Crystal	Symmetry	Case	Functional	Remark	Result
antiferrodistortive SrTiO$_{3}$	-	As replacing Ti (AsTi), on 1 of 8 sublattice sites	DFT-LDA	doubtful	total magnetization of the cell 0.007 μB; maximum local spin moment 0.001 μB
Zn$_{2}$SiO$_{5}$	Imm2	B replacing Si (BSi), on 1 of 4 sublattice sites	MS1	-	total magnetization of the cell 1 μB; maximum local spin moment 0.173 μB
Ba$_{2}$LuInSe$_{5}$	P2$_{1}$	neutral In-site vacancy (VIn), calculated in a cell of 36 atoms	GGA-PBEsol	doubtful: the moment doesn't fit the electron count, so bands are partly filled on this k-mesh	total magnetization of the cell 0.676 μB; maximum local spin moment 0.201 μB
α-cristobalite SiO$_{2}$	P4$_{1}$2$_{1}$2	Nb replacing Si (NbSi), 6.25% Nb-doped	GGA-PBEsol	-	total magnetization of the cell 1 μB; maximum local spin moment 0.472 μB
stibnite Sb2S3	Pnma	Hg substituting for Sb (3-fold site), 1 in 16	TASK	doubtful: the moment doesn't fit the electron count, so bands are partly filled on this k-mesh	total magnetization of the cell 0.827 μB; maximum local spin moment 0.097 μB
BaIrAlO$_{6}$	P312	neutral Ba self-interstitial (Ba$_{\mathrm{i}}$), calculated in a cell of 54 atoms	GGA-PBEsol	doubtful: the moment doesn't fit the electron count, so bands are partly filled on this k-mesh	total magnetization of the cell 2.541 μB; maximum local spin moment 0.173 μB
ScVP2O8	C2/m	neutral O vacancy (site 3 of 3), 36-atom cell	BLYP	-	total magnetization of the cell 6 μB; maximum local spin moment 1.890 μB
Lu$_{2}$Si$_{2}$O$_{7}$	C2/m	Ta replacing Lu (TaLu), on 1 of 6 sublattice sites	GGA-PBEsol	-	total magnetization of the cell 2 μB
BeLa$_{3}$LuS$_{7}$	P6$_{3}$	P replacing S (PS) (site 1 of 3), on 1 of 14 sublattice sites	PBEsol+SOC	doubtful	total magnetization of the cell 0.989 μB
Co3NiAl4	P4/mmm	neutral Al vacancy (next to 8 Co), 32-atom cell	HSE	doubtful	total magnetization of the cell 4.024 μB
Ba$_{4}$As$_{2}$ClI	P2/m	neutral Cl-site vacancy (VCl), calculated in a cell of 32 atoms	GGA-PBEsol	-	total magnetization of the cell 1 μB; maximum local spin moment 0.021 μB
ScAlN$_{2}$	P4mm	neutral Al-site vacancy (VAl) (site 2 of 3), calculated in a cell of 48 atoms	r2SCAN+D3(BJ)-ATM	doubtful: the moment doesn't fit the electron count, so bands are partly filled on this k-mesh	total magnetization of the cell 2.223 μB; maximum local spin moment 0.486 μB
tetragonal WO$_{3}$	P4/nmm	Lu replacing W (LuW), on 1 of 8 sublattice sites	PBEsol+SOC	doubtful: the moment doesn't fit the electron count, so bands are partly filled on this k-mesh	total magnetization of the cell 2.071 μB; maximum local spin moment 0.916 μB; maximum absolute local orbital moment 0.013 μB
KNa$_{2}$ScI$_{6}$	R3	neutral Na-site vacancy (VNa) (site 1 of 2), calculated in a cell of 30 atoms	GGA-PBEsol	-	total magnetization of the cell 0.995 μB; maximum local spin moment 0.144 μB
Hf$_{3}$Zr$_{2}$Se$_{10}$	-	neutral Se-site vacancy (VSe) (site 3 of 5) in a sheet, calculated in a cell of 30 atoms	HSEsol	doubtful: the k-mesh, or the interpolation on it, may be too coarse	total magnetization of the cell 0.000 μB; maximum local spin moment 0.000 μB
Ruddlesden-Popper Ba$_{2}$SnO$_{4}$	-	Cd replacing Sn (CdSn), on 1 of 5 sublattice sites	r²SCAN	-	total magnetization of the cell 2 μB; maximum local spin moment 0.314 μB